r2SCAN + Kubo-Greenwood on PBEsol geometries predicts that a-Ta30Al45C25 (melt-and-quench structure, atoms held fixed) (remark: this method missed its lab check on glasses; some light atoms bonded to each other; a learned potential made the glass) has a residual resistivity of 187 micro-ohm cm. scalar-relativistic ωB97M-V gives the Ge–Bi pair (neutral atoms, isolated) (lowest-energy electronic solution found, head-on encounter, energy as ECM) (remark: not checked against measurements; lacks spin-orbit coupling, which matters here) a classical turning point at 1 eV of 1.941 Å, a classical turning point at 3 eV of 1.852 Å, a classical turning point at 10 eV of 1.673 Å, a classical turning point at 30 eV of 1.449 Å and a classical turning point at 100 eV of 1.177 Å. PBEsol on r2SCAN geometries predicts that an extra Mg atom in amorphous Ta2O5 (charge +2, Fermi level at mid-gap, mean over cells' lowest sites) (remark: not checked against measurements; a learned potential made the glass) has a solution energy referenced to bulk Mg of -4.30 eV and a solution energy with a gas-phase Mg atom as reference of -6.02 eV. DFT-r2SCAN gives a Ga atom (bonded to 6 O at 1.92 to 2.05 Å) in amorphous In-Ga-Zn oxide (In:Ga:Zn = 1:4:1) (defect-free, quenched sample 2) (remark: such values missed their lab check; a learned potential made the glass) a ⁷¹Ga quadrupolar coupling constant C_Q of 10.6 MHz and an asymmetry parameter η of the electric field gradient tensor of 0.60. r2SCAN with HSE06 band edges gives Nb on Ti's site in tetragonal BaTiO3 (P4mm) (with the pure elements as reservoirs) (remark: the perfect host is probably unstable at 0 K; not checked against measurements) a defect formation energy with EF halfway between the VBM and CBM of -0.19 eV and a stable charge state q at midgap EF of 1 e. scalar-relativistic ωB97M-V predicts that the Mg–Ge pair (neutral atoms, isolated) (lowest-lying state found, measured from the free-atom dissociation limit) (remark: not checked against measurements) has a V(r = 1.8 Å) of 3.111 eV, a V(r = 2 Å) of 0.877 eV, a V(r = 2.2 Å) of -0.200 eV and a V(r = 2.4 Å) of -0.640 eV. CCSD(T)//ωB97X-D3(BJ) predicts that the gas-phase dissociative electron attachment e⁻ + toluene → CH2Ph⁻ + H (remark: not checked against measurements) has an Eth (thermochemical, 0 K) of 2.94 eV. PBE0-D3(BJ) predicts that the gas-phase reaction AlCl2(SH) → AlCl2 + SH (remark: not checked against measurements) has a BDE_298 of 379.6 kJ/mol and a ΔrS(298 K, 1 bar) of 147 J/(mol K). DFT-r2SCAN gives a Ga atom (bonded to 4 O; 2.82 Å from the defect) at an O vacancy holding one H (charge -1; as H on metal; the missing O was bonded to 1 In, 1 Ga and 1 Zn; nearest metals Zn at 1.8 Å, In at 2.4 Å, Ga at 2.8 Å, In at 2.9 Å and Zn at 3.0 Å) in amorphous InGaZnO4 of low density (5.53 g/cm³) (remark: not checked against measurements; a learned potential made the glass; metals trap two of the electrons, and in HSE06 such forms are almost never as stable as charge +1; includes a lasting rearrangement of the glass; without the cell's charged background, about 0.2 eV higher per unit of positive charge; with the core hole its sign may differ) an initial-state chemical shift of the Ga 1s binding energy from its mean in the defect-free film of 0.44 eV and a Ga 1s BE shift (initial state only, same atom, defective minus pristine) of 0.40 eV. PBE0-D3(BJ) predicts that gaseous YFCl2 has a d(Y-F), centre to ligand of 1.962 Å, a d(Y-Cl), centre to ligand of 2.448 Å, an intrinsic atomic orbital (IAO) charge of the central Y atom of 1.47 e and a Bader charge of the central Y atom of 2.23 e. r2SCAN+rVV10 predicts that the etch step (*O)3Si(OH) + H2O(g) → (*O)2Si(OH)2 + *OH (H2O breaking the Si-O back bond) on a-SiO2 with 2.1 OSiMe3/nm² and 2.1 OH/nm² (four-coordinate Si site, Si-O = 1.60/1.61/1.62/1.65 Å in the initial state, 1.65 Å bond dissociates, 1.45 nm² periodic cell) (remark: one patch of a glass that a learned potential made; one site of one small amorphous model) has a μ⊥(products adsorbed) − μ⊥(initial surface) per cell, positive toward the vacuum of 0.44 e Å. LAK + Landauer transport gives the Σ11 (332)[1-10] symmetric tilt grain boundary in CsCl-type RhAl (remark: the same calculation in r2SCAN missed its lab check on pure metals' clean boundaries) an ASR (area-specific resistance) of 3.80 fΩ m², an average reflection probability R of 60.7 % and an areal Landauer conductance of 0.1598 ×10¹⁵ S/m². ωB97X-D3(BJ) gives the addition reaction WOF4 + HCl → W(OH)ClF4 in the gas phase a reaction entropy ΔSr (298 K, 1 bar) of -123.8 J/(mol K) and a zero-point energy correction to the reaction enthalpy of 10.5 kJ/mol. rev-vdW-DF2 gives the CHNH2–MoSi2(110) adsorption system (tetragonal substrate, molybdenum/silicon surface termination) a shortest C-Si distance (adsorbate C, surface Si) of 1.97 Å, a shortest N-Mo distance (adsorbate N, surface Mo) of 2.26 Å, a C–H bond length in the adsorbate of 1.11 Å, a C–N bond length in the adsorbate of 1.49 Å and a N–H bond length in the adsorbate of 1.03 Å. PBEsol on HSE06 geometries predicts that the Co_Si defect in c-Si (charge 0, spin 1/2, about C3v symmetry, nucleus: Si with 1 Co at 2.31 Å and 3 Si at 2.35 Å, 2.31 Å from the atom with the most spin) (remark: not fully relaxed; another electronic state than HSE06's; may be spin-contaminated) has a net spin within the atom's Voronoi cell of 0.134 electrons. rev-vdW-DF2 gives the reaction CH3OH* → CH3* + OH* on Si-terminated MnP-type RhSi(011) (axes b < a < c) (remark: this method missed its lab check; a structure isn't fully relaxed) an ETS − EIS, with the adsorbed reactant as initial state of 1.09 eV and a transition-state energy referenced to the vapor-phase reactant of 0.20 eV.